DFT results

ordered Mo₃Sn₀.₅Ge₀.₅ (space group P4/mmm, no. 123)
functional: DFT-PBEsol
formation energy per atom: 0.16 eV/atom

C6 Si3 Ta2 W1 (space group P3m1, no. 156)
functional: optB86b-vdW
formation energy per atom: 0.03 eV/atom

Y2Ag5Si2 (space group P4/mmm)
functional: vdW-DF-cx
formation energy per atom: -0.26 eV/atom

Nb1 O8 Ti2 V1 (space group C222, no. 21)
functional: LAK
remark: doubtful: it includes the strain energy of another functional's geometry
formation energy per atom: -3.08 eV/atom

Ti4CrMoCo2 (space group P4/mmm)
functional: LAK
remark: doubtful: it includes the strain energy of another functional's geometry
formation energy per atom: -0.15 eV/atom

NaLiSnF6 (space group P312)
functional: OFR2
formation energy per atom: -2.68 eV/atom

Cu3 Mo4 (space group Fmmm, no. 69)
functional: DFT-r2SCAN
formation energy per atom: 0.24 eV/atom

Nd1 Sb1 Sc1 (space group I4/mmm, no. 139)
functional: SevenNet-l3i5 (machine-learned potential)
formation energy per atom: -0.88 eV/atom